r²SCAN with HSE06's shift gives amorphous Hf93La7 oxide (remark: a learned potential made the glass) a calculated Tauc gap energy ET of 5.428 eV and an index of refraction at 633 nm of 2.086.
r²SCAN with HSE06's shift gives amorphous silicon aluminum oxynitride (Si0.52Al0.48O1.28N0.32) (remark: a learned potential made the glass) a calculated Tauc gap energy ET of 5.510 eV and an index of refraction at 633 nm of 1.668.
r²SCAN with HSE06's shift predicts that amorphous silicon magnesium oxynitride (Si0.78Mg0.22O0.817N0.642) (remark: a learned potential made the glass) has a calculated Tauc gap energy ET of 5.171 eV and an index of refraction at 633 nm of 1.764.
r²SCAN with HSE06's shift predicts that a-Se0.47Ge0.25Te0.23As0.05 (remark: a learned potential made the glass; this method failed a lab check: Tauc gap, between like materials) has a calculated Tauc gap energy ET of 0.961 eV.